DFT results

r²SCAN run on Ni₁₃Cr₂ (space group P-1) finished: formation energy per atom = 0.04 eV per atom
r2SCAN+rVV10 run on NH4Be(NH3)F3·NH3 (space group P212121) finished: formation energy per atom = -1.17 eV per atom
r2SCAN+rVV10 run on Cs4K3NaCl8 (space group R-3m) finished: formation energy per atom = -2.25 eV per atom
r²SCAN run on MgZr2In2 (space group P4/mbm) finished: formation energy per atom = -0.25 eV per atom
r2SCAN+U+rVV10 run on MnHCO₃ (space group P2₁/c) finished: formation energy per atom = -1.52 eV per atom
r²SCAN run on Pt₂SrB (space group P6₂22) finished: formation energy per atom = -0.78 eV per atom
r2SCAN+rVV10 run on Ba(OH)Cl·4H2O (space group P-1) finished: formation energy per atom = -1.41 eV per atom
r²SCAN run on Sn₃Hf₅Ge (space group P6₃/mcm) finished: formation energy per atom = -0.58 eV per atom
r2SCAN+rVV10 run on Rh₂Sr₆NI₃ (space group C2/m) finished: formation energy per atom = -0.99 eV per atom
r²SCAN run on RbMnZrS3 (space group Cmcm) finished: formation energy per atom = -1.56 eV per atom
r2SCAN+rVV10 run on Bi₄PdRhSr₂ (space group Amm2) finished: formation energy per atom = -0.60 eV per atom
r²SCAN run on Ba₂Tl₂O₅ (space group Pnma) finished: formation energy per atom = -1.77 eV per atom
r²SCAN run on Al₁₂CoMg₁₆ (space group Cm) finished: formation energy per atom = -0.01 eV per atom
r2SCAN+U run on Na3MnF7 (space group Cm) finished: formation energy per atom = -2.81 eV per atom
r²SCAN run on Al₄Ga₅Zn (space group I4) finished: formation energy per atom = 0.14 eV per atom
r²SCAN run on Tl₄UO₁₀P₂ (space group P4₂/nmc) finished: formation energy per atom = -2.18 eV per atom
r²SCAN run on Co₆CaP₄ (space group P-6m2) finished: formation energy per atom = -0.60 eV per atom
r2SCAN+rVV10 run on URhTlSe₃ (space group Cmcm) finished: formation energy per atom = -0.92 eV per atom
r²SCAN run on AuPt₆Rh (space group P4/mmm) finished: formation energy per atom = 0.01 eV per atom
r2SCAN+rVV10 run on Rb₅I₄Cl (space group Immm) finished: formation energy per atom = -1.81 eV per atom
r²SCAN run on In₂Zn₄Sr₃ (space group C2/m) finished: formation energy per atom = -0.36 eV per atom
r²SCAN run on La₃Ge₂S₈Cl (space group C2/c) finished: formation energy per atom = -1.68 eV per atom
r²SCAN run on Cr₂Zr₂Si₂C (space group C2/m) finished: formation energy per atom = -0.58 eV per atom
r2SCAN+U run on UK₃I₂Cl₆ (space group C2/m) finished: formation energy per atom = -1.86 eV per atom